[r2SCAN meta-GGA] Na2LiRhH6 (Fm-3m), (110) surface, 5.1 Å film: surface energy = 0.6 J/m2
[DFT-LDA] MgZn2S3 (010) surface (Imm2, orthorhombic), 11.6 Å film (remark: doubtful: it includes the strain energy of another functional's geometry): surface energy = 0.7 J/m2
[HISS] K2AgAuS2 (010) surface (C2/m, monoclinic), 6.3 Å film (remark: doubtful: it includes the strain energy of another functional's geometry): surface energy = 0.2 J/m2
[HSE06 hybrid DFT] Hf2ZrRhAu2Al3 (010) surface (Amm2, orthorhombic), 5.8 Å film (remark: doubtful: it includes the strain energy of another functional's geometry): surface energy = 2.1 J/m2
[BEEF-vdW] TiVO4 (001) surface (Pmma, orthorhombic), 9.4 Å film (remark: doubtful: it includes the strain energy of another functional's geometry): surface energy = 1.3 J/m2
[r2SCAN meta-GGA] Sr4Ag (I4/m), (101) surface, 11.2 Å film: surface energy = 0.5 J/m2
[EAM (force field)] CoPtCu4 (P-3m1), (11-20) surface, 7.8 Å film: surface energy = 2.1 J/m2
[r2SCAN meta-GGA] VCo6Ge6 (P6/mmm), (10-11) surface, 11.2 Å film (remark: doubtful: it includes the strain energy of another functional's geometry): surface energy = 1.5 J/m2
[rev-vdW-DF2] LaPdCuSn2 (100) surface (P4/nmm, tetragonal), 4.5 Å film (remark: doubtful: it includes the strain energy of another functional's geometry): surface energy = 1.0 J/m2
[DFT-LDA] CaTi2Ga4 (I4/mmm), (100) surface, 6.8 Å film (remark: doubtful: it includes the strain energy of another functional's geometry): surface energy = 1.7 J/m2
[HSE06 hybrid DFT] TaRh2Zn (I4/mmm), (100) surface, 10.2 Å film (remark: doubtful: it includes the strain energy of another functional's geometry): surface energy = 2.6 J/m2
[r2SCAN meta-GGA] ordered Mg0.2Cd0.8Se (010) surface (Cm, monoclinic), 6.4 Å film: surface energy = 0.4 J/m2